Calculated properties

Formula, System, Method, Remark, q (stable for all E_F in the 1L-MoS2 gap) [e]
O dangling bond (backed by two Hf) with Cl in place of the O near the interface of amorphous HfO2 on monolayer MoS2, "z = 1.4 Å into amorphous HfO2, with z = 0 at interface 2", r2SCAN+rVV10, one site in one model; shallow levels aren't counted, 0.00